First-principles data

Crystal, Case, Theory, Remark, Result
"Ru(0001), with a quarter layer of O in hcp hollows (2×2)", "MoCl5 adsorbed on a full inhibitor layer of (dimethylamino)trimethylsilane (bound by SiMe3(NMe2) → SiC3H9* + C2H6N*; 1.1 per nm²), less one molecule per cell,, 1.76 nm² cell", transition-state theory on rev-vdW-DF2//r²SCAN+rVV10, not checked against measurements; with estimated vibrations, Arrhenius activation energy for molecular desorption (400 °C) 3.83 eV; log10 of the rate coefficient for molecular desorption in s⁻¹ at 250 °C -18.2; log10 of the rate coefficient for molecular desorption in s⁻¹ at 400 °C -10.0; log10 of the rate coefficient for molecular desorption in s⁻¹ at 550 °C -4.7
amorphous HfO2 with 6.7 OH per nm², "HfCl4 adsorbed on a full inhibitor layer of aniline (bound by aniline + OH* → C6H6N* + H2O; 4.2 per nm²), less one molecule per cell,, 1.19 nm² cell", transition-state theory on r²SCAN+rVV10, not checked against measurements; it binds more strongly between the inhibitors; one patch of a glass that a learned potential made; rates may be too high at low temperature; with estimated vibrations, Arrhenius activation energy for molecular desorption (250 °C) 0.78 eV; log10 of the prefactor of molecular desorption in s⁻¹ at 250 °C 18.2; log10 of the rate coefficient for molecular desorption in s⁻¹ at 150 °C 8.9; log10 of the rate coefficient for molecular desorption in s⁻¹ at 250 °C 10.7; log10 of the rate coefficient for molecular desorption in s⁻¹ at 350 °C 11.9
clean (100) surface of TiN, "dicarbonyl(cyclopentadienyl)(ethyl)ruthenium adsorbed, slab cell with a surface area of 1.16 nm²", transition-state theory on rev-vdW-DF2//r²SCAN+rVV10, not checked against measurements, Arrhenius activation energy for molecular desorption (250 °C) 1.25 eV; log10 of the rate coefficient for molecular desorption in s⁻¹ at 150 °C 4.6; log10 of the rate coefficient for molecular desorption in s⁻¹ at 250 °C 7.5; log10 of the rate coefficient for molecular desorption in s⁻¹ at 350 °C 9.4; log10 of the rate coefficient for molecular desorption in s⁻¹ at 450 °C 10.8
bare W(110), "MoO2Cl2 adsorbed on a full inhibitor layer of aniline (bound by aniline → C6H6N* + ½ H2; 2.7 per nm²), 1.48 nm² cell", transition-state theory on rev-vdW-DF2//r²SCAN+rVV10, not checked against measurements; with estimated vibrations, Arrhenius activation energy for molecular desorption (400 °C) 2.30 eV; log10 of the rate coefficient for molecular desorption in s⁻¹ at 250 °C -4.2; log10 of the rate coefficient for molecular desorption in s⁻¹ at 400 °C 0.7; log10 of the rate coefficient for molecular desorption in s⁻¹ at 550 °C 3.9
a-SiO2 with a surface OH coverage of 4.1 per nm², "tricarbonyl(trimethylenemethane)ruthenium adsorbed on a full inhibitor layer of phenol (bound by phenol + OH* → C6H5O* + H2O; 4.1 per nm²), less one molecule per cell,, slab cell with a surface area of 1.45 nm²", transition-state theory on r²SCAN+rVV10, not checked against measurements; one patch of a glass that a learned potential made; the slab has a lower form; with estimated vibrations, Arrhenius activation energy for molecular desorption (250 °C) 0.52 eV; log10 of the prefactor of molecular desorption in s⁻¹ at 250 °C 17.6; log10 of the rate coefficient for molecular desorption in s⁻¹ at 150 °C 11.4; log10 of the rate coefficient for molecular desorption in s⁻¹ at 250 °C 12.6
clean molybdenum (110) surface, "tricarbonyl(cycloheptatriene)molybdenum adsorbed on a full inhibitor layer of acetic acid (bound by AcOH → C2H3O* + O* + ½ H2; 3.9 per nm²), less one molecule per cell,, slab cell with a surface area of 1.54 nm²", transition-state theory on rev-vdW-DF2//r²SCAN+rVV10, not checked against measurements; with estimated vibrations, Arrhenius activation energy for molecular desorption (250 °C) 1.59 eV; log10 of the rate coefficient for molecular desorption in s⁻¹ at 150 °C 2.4; log10 of the rate coefficient for molecular desorption in s⁻¹ at 250 °C 6.0; log10 of the rate coefficient for molecular desorption in s⁻¹ at 350 °C 8.5
clean (100) surface of TiC, "tetrakis(dimethylamido)hafnium adsorbed on a full inhibitor layer of butanethiol (bound by BuSH → C4H9S* + H*; 2.5 per nm²), less one molecule per cell,, slab cell with a surface area of 1.21 nm²", transition-state theory on optB88-vdW//r²SCAN+rVV10, not checked against measurements; crowded by its periodic images; with estimated vibrations, Arrhenius activation energy for molecular desorption (250 °C) 2.05 eV; log10 of the rate coefficient for molecular desorption in s⁻¹ at 150 °C -2.0; log10 of the rate coefficient for molecular desorption in s⁻¹ at 250 °C 2.7; log10 of the rate coefficient for molecular desorption in s⁻¹ at 350 °C 5.9
a-Si3N4 surface bearing 4.3 NH2 groups and 4.3 NH groups per nm², "tris(acetylacetonato)rhodium adsorbed, slab cell with a surface area of 2.33 nm²", transition-state theory on rev-vdW-DF2//r²SCAN+rVV10, not checked against measurements; one patch of a glass that a learned potential made; the slab has a lower form, Arrhenius activation energy for molecular desorption (250 °C) 0.82 eV; log10 of the rate coefficient for molecular desorption in s⁻¹ at 150 °C 9.6; log10 of the rate coefficient for molecular desorption in s⁻¹ at 250 °C 11.5; log10 of the rate coefficient for molecular desorption in s⁻¹ at 350 °C 12.7